1. gas-phase reaction Hhfac → hfac + H, Hhfac: hexafluoroacetylacetone (enol), hfac: hexafluoroacetylacetonate: a collision-limit estimate on CCSD(T)//PBE0-D3(BJ) with Lindemann falloff (remark: not checked against measurements) lg(k_upper / s⁻¹) at 300 °C, 100 Pa of N₂ -20.4
2. gas-phase reaction Al(EtCp)(CH3)2 → Al(CH3)2 + EtCp: a collision-limit estimate on ωB97M(2)//PBE0-D3(BJ) with Lindemann falloff (remark: not checked against measurements) lg(k_upper / s⁻¹) at 300 °C, 100 Pa of N₂ -10.9
3. gas-phase reaction CH3CH(CH3)CHC(CH3)CH3 → CH3C(CH3)CHC(CH3)CH3 + H: a collision-limit estimate on CCSD(T)//PBE0-D3(BJ) with Lindemann falloff (remark: not checked against measurements) lg(k_upper / s⁻¹) at 300 °C, 100 Pa of N₂ -15.6
4. gas-phase reaction Ir(Me-amd)(CO)2 → Ir(CO)2 + Me-amd, Me-amd: N,N'-dimethylacetamidinate: a collision-limit estimate on CCSD(T)//PBE0-D3(BJ) with Lindemann falloff (remark: not checked against measurements; spin-orbit coupling is treated only roughly; the program warned about an electronic state) lg(k_upper / s⁻¹) at 300 °C, 100 Pa of N₂ -21.3
5. the gas-phase reaction Al(Me-amd)I2 → AlI2 + Me-amd, Me-amd: N,N'-dimethylacetamidinate: a collision-limit estimate on ωB97M-V//PBE0-D3(BJ) with Lindemann falloff (remark: not checked against measurements) lg(k_upper / s⁻¹) at 300 °C, 100 Pa of N₂ -25.9
6. gas-phase reaction ZrCl3 → ZrCl2 + Cl: a collision-limit estimate on r²SCAN-D4//PBE0-D3(BJ) with Lindemann falloff (remark: not checked against measurements; a ground state's spin is unsure) lg(k_upper / s⁻¹) at 300 °C, 100 Pa of N₂ -32.4
7. gas-phase reaction CH3CH(CH3)NC(CH3)NC(CH3)CH3 → CH3C(CH3)NC(CH3)N + CH3CHCH3: a collision-limit estimate on ωB97M(2)//PBE0-D3(BJ) with Lindemann falloff (remark: not checked against measurements) lg(k_upper / s⁻¹) at 300 °C, 100 Pa of N₂ -9.2
8. gas-phase reaction WO2Cl2 → WOCl2 + O: a collision-limit estimate on CCSD(T)//PBE0-D3(BJ) with Lindemann falloff (remark: not checked against measurements; a ground state's spin is unsure) lg(k_upper / s⁻¹) at 300 °C, 100 Pa of N₂ -44.2
9. gas-phase reaction ZnI2 → ZnI + I: a collision-limit estimate on r²SCAN-D4//PBE0-D3(BJ) with Lindemann falloff (remark: not checked against measurements) lg(k_upper / s⁻¹) at 300 °C, 100 Pa of N₂ -16.4
10. gas-phase reaction Si3H8 → SiH3SiHSiH3 + H: a collision-limit estimate on r²SCAN-D4//PBE0-D3(BJ) with Lindemann falloff (remark: not checked against measurements) lg(k_upper / s⁻¹) at 300 °C, 100 Pa of N₂ -14.2
11. gas-phase reaction Al(iPr-amd)(C2H5)2 → Al(C2H5)2 + iPr-amd, iPr-amd: N,N'-diisopropylacetamidinate: a collision-limit estimate on ωB97M-V//PBE0-D3(BJ) with Lindemann falloff (remark: not checked against measurements) lg(k_upper / s⁻¹) at 300 °C, 100 Pa of N₂ -26.3
12. gas-phase reaction SiH3Cl → SiH2Cl + H: a collision-limit estimate on PBE0-D3(BJ) with Lindemann falloff (remark: not checked against measurements) lg(k_upper / s⁻¹) at 300 °C, 100 Pa of N₂ -19.1
13. gas-phase reaction AlH(CH3)2 → AlH(CH3) + CH3: a collision-limit estimate on ωB97M-V//PBE0-D3(BJ) with Lindemann falloff (remark: not checked against measurements) lg(k_upper / s⁻¹) at 300 °C, 100 Pa of N₂ -14.5
14. gas-phase reaction Ir(Me-amd)(CO)2 → Ir(Me-amd)(CO) + CO, Me-amd: N,N'-dimethylacetamidinate: a collision-limit estimate on r²SCAN-D4//PBE0-D3(BJ) with Lindemann falloff (remark: not checked against measurements) lg(k_upper / s⁻¹) at 300 °C, 100 Pa of N₂ -9.4
15. gas-phase reaction Al(iPr-amd)(C2H5)2 → Al(CH3CH(CH3)NC(CH3)NCHCH3)(C2H5)2 + CH3, iPr-amd: N,N'-diisopropylacetamidinate: a collision-limit estimate on r²SCAN-D4//PBE0-D3(BJ) with Lindemann falloff (remark: not checked against measurements) lg(k_upper / s⁻¹) at 300 °C, 100 Pa of N₂ -5.9
16. gas-phase reaction PtF6 → PtF5 + F: a collision-limit estimate on r²SCAN-D4//PBE0-D3(BJ) with Lindemann falloff (remark: not checked against measurements; spin-orbit coupling is treated only roughly) lg(k_upper / s⁻¹) at 300 °C, 100 Pa of N₂ -6.4
17. gas-phase reaction BH2OC(CF3)(CHC(CF3)(O)) → BHOC(CF3)(CHC(CF3)(O)) + H: a collision-limit estimate on r²SCAN-D4//PBE0-D3(BJ) with Lindemann falloff (remark: not checked against measurements) lg(k_upper / s⁻¹) at 300 °C, 100 Pa of N₂ -0.1
18. the gas-phase reaction CH3CHO → CH3CO + H: a collision-limit estimate on r²SCAN-D4//PBE0-D3(BJ) with Lindemann falloff (remark: not checked against measurements) lg(k_upper / s⁻¹) at 300 °C, 100 Pa of N₂ -16.4
19. gas-phase reaction Al(EtCp)Cl2 → AlHCl2 + cyclo[C(CHCH3)CHCHCHCH]: transition-state theory on ωB97M(2)//PBE0-D3(BJ) with Lindemann falloff (remark: the same calculation in ωB97M-V missed its lab check on main-group rates; a bond opens before this saddle, over an unknown barrier) lg(k_upper / s⁻¹) at 300 °C, 100 Pa of N₂ -4.9
20. gas-phase reaction CH3CHCHCCH → CH2CHCHCCH + H: a collision-limit estimate on PBE0-D3(BJ) with Lindemann falloff (remark: not checked against measurements) lg(k_upper / s⁻¹) at 300 °C, 100 Pa of N₂ -13.4
21. gas-phase reaction MoO2F2 → MoO2F + F: a collision-limit estimate on PBE0-D3(BJ) with Lindemann falloff (remark: not checked against measurements) lg(k_upper / s⁻¹) at 300 °C, 100 Pa of N₂ -32.2
22. gas-phase reaction Al(CH3CH2CH2CH2)(CH3)2 → Al(C2H4)(CH3)2 + C2H5: a collision-limit estimate on ωB97M-V//PBE0-D3(BJ) with Lindemann falloff (remark: not checked against measurements) lg(k_upper / s⁻¹) at 300 °C, 100 Pa of N₂ -8.4
23. gas-phase reaction CH3CH2CH3 → C2H5 + CH3: a collision-limit estimate on CCSD(T)//PBE0-D3(BJ) with Lindemann falloff (remark: not checked against measurements) lg(k_upper / s⁻¹) at 300 °C, 100 Pa of N₂ -14.1
24. the gas-phase reaction SiHBr3 → SiBr3 + H: a collision-limit estimate on r²SCAN-D4//PBE0-D3(BJ) with Lindemann falloff (remark: not checked against measurements) lg(k_upper / s⁻¹) at 300 °C, 100 Pa of N₂ -16.0